Computed values

CoSrAsO6 (11-20) (space group P312) (9.7 Å thick film) was studied in DFT-r2SCAN, where its magnetization M equals 0.2 Bohr magnetons per atom.
NbVO4 (001) (space group C2/m) (18.7 Å thick film) was studied in DFT-PBEsol, where its magnetization M equals 0.3 Bohr magnetons per atom.
The (110) surface of CrFeCoGa (space group F-43m) (4.0 Å film) was studied in DFT-r2SCAN (remark: doubtful), where its magnetization M equals 0.0 Bohr magnetons per atom.
Pt5Fe (110) (space group P4/mmm) (5.8 Å thick film) was studied in DFT-HSE06, where its magnetization M equals 0.7 Bohr magnetons per atom.